- FeCo3Ni3 in P63/m, -2.4% biaxial strain in the (0001) plane: EAM (force field) average volume per atom 10.7 Å^3/atom